DFT results

| Formula | Space group | Functional | Remark | HfZrO4–TiZrO4 mixing energy (Pban endmembers as reference) [meV/atom] |
|---|---|---|---|---|
| HfTiZr2O8 | P-42m | PET-OMat-S (machine-learned potential) | doubtful: the cell and its end members may not have kept one structure | -10.25 |